Computed values

DFT (r2SCAN) predicts that silicon carbide in #216 (in tension along [100], other stresses relaxed) has an ε_trans (⊥ load, ⊥ [010]) at ε_axial = +15% of -2.1 %, an ε_trans (⊥ load, ⊥ [010]) at ε_axial = +17.5% of -2.3 %, an ε_trans (⊥ load, ⊥ [010]) at ε_axial = +20% of -2.3 %, an ε_trans (⊥ load, ⊥ [010]) at ε_axial = +22.5% of -2.2 %, an ε_trans (⊥ load, ⊥ [010]) at ε_axial = +25% of -2.1 % and an ε_trans (⊥ load, ⊥ [010]) at ε_axial = +27.5% of -1.8 %. r2SCAN + T-matrix and Boltzmann transport predicts that Y(Si) in zinc-blende GeSi (ordered model, charge +1, Y relaxed off the site, no free-carrier scattering, 1e20 defects/cm³) (remark: this method missed its lab check on dopants that give free carriers; rough, as its electronic state depends on the k-points; the real, disordered material conducts heat much less well; sensitive to a small gap between the defect's levels) has a lattice thermal conductivity at 300 K with defect scattering from the mass difference only of 74.9 W/m-K and a LTC at 300 K with the defect modelled solely by changes in interatomic force constants of 33.4 W/m-K. r2SCAN+rVV10 predicts that a free-standing (100) film of 12 cation layers cut from polar orthorhombic (Pmn21) HfO2 (indexed on a 3.4 × 5.1 × 3.8 Å cell, bare) (remark: not checked against measurements) has a cation Bader charge averaged over cation layer 1 on both sides (layer 1 = outermost) of 2.57 e, a cation Bader charge averaged over cation layer 2 on both sides (layer 1 = outermost) of 2.66 e, a cation Bader charge averaged over cation layer 3 on both sides (layer 1 = outermost) of 2.65 e, a cation Bader charge averaged over cation layer 4 on both sides (layer 1 = outermost) of 2.66 e, a cation Bader charge averaged over cation layer 5 on both sides (layer 1 = outermost) of 2.66 e and a cation Bader charge averaged over cation layer 6 on both sides (layer 1 = outermost) of 2.66 e. ωB97X-D3(BJ) predicts that the product complex for the gas-phase silylation reaction TaF5 + SiHCl3 → Ta(SiCl3)F4 + HF (singlet) has an entropy difference ΔS vs. free reactants (298 K, 1 bar) of -146.9 J/(mol K) and a q_Hirshfeld (first reactant fragment) of -0.09 e. hybrid DFT (HSE06) predicts that Y on Al's site in alpha-Al2O3 in R-3c has a max. stable charge state q of 1 e and a minimum stable charge q_min of 0.00 e. DFT (r2SCAN) gives interstitial H in non-crystalline Ga2O3 (charge +1, as a hydroxyl whose O is bonded to Ga at 2.05 Å, Ga at 2.12 Å, Ga at 2.19 Å, with the next O 1.91 Å from H) (remark: a learned potential made the glass; this method's wavenumbers just missed their lab check) an O-H stretching mode frequency (harmonic) of 3497 cm⁻¹, an O–H distance of 0.979 Å and a QB(H) of 0.61 e. RPBE gives CrB-type ZrAl in Cmcm (remark: not checked against measurements) a ballistic-limit conductance per cross-sectional area, current crossing the (111) plane of 0.695 ×10¹⁵ S/m² and a ⟨G/A⟩ in the ballistic limit, averaged over all plane normals of 0.570 ×10¹⁵ S/m². LAK ΔSCF on r2SCAN geometries gives an O atom (of a hydroxyl; neighbours Zn at 2.04 Å (which has 4 O), In at 2.17 Å (5 O), In at 2.25 Å (6 O); H at 1.006 Å; 1.01 Å from the defect) at interstitial H (charge -1; as a hydroxyl; nearest metals Zn at 2.7 Å, In at 2.8 Å, In at 2.8 Å, In at 2.8 Å and Zn at 2.9 Å) in amorphous InGaZnO_x (In/Ga/Zn molar ratio 5/1/3) (remark: a learned potential made the glass; it may ionize in a larger cell; metals trap two of the electrons, and in HSE06 such forms are almost never as stable as charge +1; includes a lasting rearrangement of the glass; without the cell's charged background, about 0.2 eV higher per unit of positive charge) an O 1s core-level shift (CLS) from the mean O binding energy in the pristine film of 1.24 eV. hybrid DFT (HSE06) predicts that interstitial H in non-crystalline InGaZnO4 (Fermi level at the conduction band minimum, against ½H2) (remark: a learned potential made the glass; not checked against measurements) has a sample-to-sample standard deviation of the lowest-energy-site formation energy, charge state +1 of 0.14 eV and a standard deviation across samples of the formation energy at the most stable site in charge state -1 (hydride only for charge -1) of 0.14 eV. HSE06+rVV10 on r2SCAN+rVV10 geometries predicts that one Ca atom on suspended single-layer 1H-MoS2 with one O substituting for S on the upper side (where it lands from above, in a periodic sheet of 81 atoms) (remark: the spin state depends on the k-mesh) has an absolute HOMO level on the vacuum scale, atom side of -3.81 eV and an absolute LUMO level on the vacuum scale, atom side of -3.35 eV. r2SCAN+rVV10 gives atomic Cl adsorbed on Ge(100)-(2×1), with one Cl on each dimer atom (coverage 0.78 per nm²) (remark: a self-trapped state could be lower; the gap nearly closes, so it's sensitive to the cell and method; a bond of the surface opens) a Q_Bader(adsorbate), net of -0.50 e, an adsorption-induced vacuum level shift of 0.15 eV and an adsorbate magnetic moment, Hirshfeld spin analysis, magnitude of 0.00 μ_B. HSE06 on r2SCAN geometries gives an O atom (bonded to 2 Ga and 2 Zn; 2.91 Å from the defect) at an O vacancy holding two H (charge +2; as one H on metal and a hydroxyl; the missing O was bonded to 3 In and 1 Ga; nearest metals Ga at 1.8 Å, In at 2.3 Å, In at 2.5 Å, In at 2.5 Å and Ga at 3.6 Å) in amorphous In-Ga-Zn oxide (In:Ga:Zn = 2:1:2) (remark: such values missed their lab check; a learned potential made the glass) a nuclear quadrupole coupling constant C_Q of ¹⁷O of 4.33 MHz. ωB97M-V/SMD//B3LYP-D4 predicts that the aqueous cleavage of the P-O bond of [PH(O)(OH)-OPH(O)2]⁻ by water (3 further explicit waters, in pure water, direct path with no adduct) (remark: this method missed its lab check) has an electronic energy ΔE of the prereaction complex referenced to the free reactants of -59.1 kJ/mol, an electronic energy of the transition state relative to the separated reactants (P-O forms, P-O breaks and H transfer) of 39.8 kJ/mol and an electronic energy of the post-reactive complex measured from the reactants at infinite separation of -79.0 kJ/mol. DFT (r2SCAN) gives an In atom (with a share of the trapped electrons; neighbours O at 2.10, 2.14, 2.21 and 2.57 Å; nearest metal Ga at 2.67 Å; 1.56 Å from the defect) at an O vacancy holding one H (charge -1; as H on metal; the missing O was bonded to 1 In and 2 Ga; nearest metals Ga at 1.5 Å, In at 1.6 Å, Ga at 2.3 Å, Ga at 3.3 Å and Zn at 3.6 Å) in amorphous InGaZnO_x (In/Ga/Zn molar ratio 1/4/1) (remark: a learned potential made the glass; metals trap two of the electrons, and in HSE06 such forms are almost never as stable as charge +1) a s-electron gain inside the atomic sphere vs. the same atom with no defect of 0.13. RPBE gives Sigma-3 (33-1)/(1 1 13)[1-10] asymmetric tilt grain boundary in face-centered cubic Al (remark: not checked against measurements; a lower structure may exist; the cut leaves faces that lie above the crystal's plain ones) a separation energy of 1.53 J/m^2. PBE0-D3(BJ)//ωB97X-D3(BJ) predicts that gaseous Mg(EtCp)2 (name: bis(ethylcyclopentadienyl)magnesium) (remark: not checked against measurements; the ion is at best metastable) has an adiabatic electron affinity EA_ad of -0.25 eV and a vertical photodetachment energy of the anion of 0.97 eV. r2SCAN+rVV10 predicts that a 4-atom Ti cluster on bare TiN(111), ending in Ti (unreacted with the surface) (remark: this method missed its lab check; the slab's magnetism may be an artefact) has an energy of the heaped or upright form less the flat-lying form of 2.27 eV. harmonic transition-state theory on optB88-vdW//rev-vdW-DF2 predicts that the reaction Al(CH2CHCH2)(CH3)* → Al(CH2CHCH2)* + CH3* on Al/Ni-terminated NiAl(110) (remark: the same calculation in rev-vdW-DF2 missed its lab check on barriers) has a log10 of the rate constant of the forward reaction in s⁻¹ at 200 °C of 5.4, a log10 of the rate constant of the forward reaction in s⁻¹ at 300 °C of 6.7, a log10 of the rate constant of the forward reaction in s⁻¹ at 400 °C of 7.6 and a log10(k_rev/s⁻¹) at 300 °C, per site at unit coverages of 12.1. r2SCAN+rVV10//rev-vdW-DF2 gives the elementary step Hf(NH2)* → Hf(NH)* + H* at the Hf/N-terminated (100) surface of HfN (remark: the same calculation in rev-vdW-DF2 missed its lab check; the program warned about an electronic state; the barrier may be too low, as DFT didn't follow the whole path) a barrier height from the adsorbed reactant to the transition state of 0.79 eV. transition-state theory with Eckart tunneling on PBE0-D3(BJ)//ωB97X-D3(BJ) gives gas-phase silyl group transfer between SiH2Cl2 and SiH4 producing SiH3SiHCl2 and H2 (remark: not checked against measurements) a log₁₀ of the second-order rate constant (cm³ molecule⁻¹ s⁻¹) in the infinite-pressure limit at 100 °C of -47.2, a log₁₀ of the second-order rate constant (cm³ molecule⁻¹ s⁻¹) in the infinite-pressure limit at 200 °C of -40.0, a log₁₀ of the second-order rate constant (cm³ molecule⁻¹ s⁻¹) in the infinite-pressure limit at 300 °C of -35.2 and a log₁₀ of the second-order rate constant (cm³ molecule⁻¹ s⁻¹) in the infinite-pressure limit at 400 °C of -31.8. ωB97X-D3(BJ) gives the gas-phase ligand exchange TaF5 + AlI3 → TaF4I + AlFI2 a Ta–I internuclear separation for the new bond in the first-listed product of 2.60 Å, a first-product Mayer bond order for the newly created Ta–I bond of 1.23, a partial atomic charge (Hirshfeld) on Ta in product 1 of 0.86 e, a r_Al–F (new bond in product 2) of 1.64 Å, an Al-F Mayer BO (bond formed, product 2) of 1.14 and a Hirshfeld atomic charge of Al in the second reaction product of 0.50 e. ωB97M-V//PBE0-D3(BJ) gives gaseous PtBr2 (remark: spin-orbit coupling is treated only roughly) a triplet → BS singlet spin-state energy ΔE of 25.1 kJ/mol. r2SCAN+rVV10 gives HCHO/Ir(111), clean surface (coverage 0.98 per nm², reacted: split into CHO (on Ir) and H (on Ir), 1 C-H bond opened) (remark: this method missed its lab check; other products may be lower) an adsorption energy with surface reaction, referenced to the gas-phase molecule (exothermic negative) of -1.77 eV. RPBE on rescaled r2SCAN geometries gives an unsupported 3.13-nm-thick nanosheet with (001) faces, made of molybdenum disilicide in #139 (24 atomic layers, both faces Si-terminated and cut 1.29 Å above the next Mo layer, 300 K, current along [010]) (remark: not checked against measurements) a ballistic conductance per unit width for a Fermi level shift of -0.2 eV of 8.30 G₀/nm, a ballistic conductance per unit width for a Fermi level shift of -0.1 eV of 6.41 G₀/nm, a ballistic conductance per unit width for a Fermi level shift of +0.1 eV of 7.60 G₀/nm and a ballistic conductance per unit width for a Fermi level shift of +0.2 eV of 8.39 G₀/nm. r2SCAN-D4//ωB97X-D3(BJ) gives the gas-phase dissociative ionization e⁻ + WCl5(SMe2) → WCl4(SMe2) + Cl⁺ + 2 e⁻ (remark: not checked against measurements) a thermodynamic threshold (T = 0 K) of 15.86 eV. DFT (r2SCAN) predicts that Ca-V co-doped wurtzite AlN with 16.7% Ca and 8.33% V on the cation sites (stress-free, one quasi-random Al36Ca8V4N48 cell, lowest unconstrained path found for polarization reversal in 48 formula units) (remark: not checked against measurements) has a polarization switching barrier of 71.5 meV per formula unit. ωB97M-V//ωB97X-D3(BJ) predicts that the gas-phase ion-pair formation e⁻ + SnCl3(NEtMe) → SnCl2(NEtMe)⁺ + Cl⁻ + e⁻ (remark: not checked against measurements) has a thermodynamic threshold (T = 0 K) of 7.63 eV. ωB97M-V//ωB97X-D3(BJ) predicts that the gas-phase ion-pair formation e⁻ + AlMe(CF3) → AlMe⁺ + CF3⁻ + e⁻ (remark: not checked against measurements) has a thermodynamic threshold (T = 0 K) of 7.70 eV. r2SCAN+rVV10 gives a reconstruction of the F-bearing fluorinated (-111) facet of m-ZrO2, after HF adsorption (3.0 molecules nm⁻²) (1.33 nm² cell) (remark: a rebuilt layer, which a real surface needn't reach) a mean Bader charge before modification of surface O bonded to 1 H of the added atoms of -1.27 e, an avg. Bader partial charge, surface O carrying 1 added H, after modification of -1.31 e, an initial mean bond distance to back-bonded Zr neighbours, intact bonds, for surface O that takes up 1 added H of 2.093 Å and a dbb(O–Zr), mean over intact back bonds, after modification, surface O bonded to 1 added H of 2.218 Å. DFT (r2SCAN) gives a Zn atom (bonded to 4 O; 3.40 Å from the defect) (the higher in coupling of 2 such) at an O vacancy (charge 0; the missing O was bonded to 1 In and 3 Zn; nearest metals Zn at 1.6 Å, Zn at 1.8 Å, In at 1.9 Å, Zn at 3.1 Å and Zn at 3.2 Å) in a-In-Zn-O (cation ratio In:Zn = 1:3) (remark: such values missed their lab check; a learned potential made the glass; it may ionize in a larger cell; the sign means little, as η is near 1) a ⁶⁷Zn C_Q of 16.7 MHz and an electric-field-gradient (EFG) asymmetry η of 0.91. rev-vdW-DF2 predicts that a 3-layer stack of MoSi2N4 in AbBcBbA CaAbAaC AbBcBbA stacking (sites lettered from the bottom, anions in capitals) (remark: not checked against measurements) has a valence band edge referenced to the upper vacuum level of -5.411 eV and an E_CBM − E_vac (top side) of -3.831 eV. r2SCAN+rVV10//rev-vdW-DF2 predicts that the reaction SiClCH3* → CH3* + SiCl* on Si-terminated NiSi2(111) (remark: the same calculation in rev-vdW-DF2 missed its lab check) has a barrier height from the adsorbed reactant to the transition state of 1.31 eV.